Q: What does rigid-ion Morse (force field) give for Ba2ZrTiO6 (Fm-3m) (remark: doubtful: the cell and its end members may not have kept one structure)?
A: The ΔE_mix vs. Pm-3m BaZrO3 and Pm-3m BaTiO3 is -9.633 meV/atom.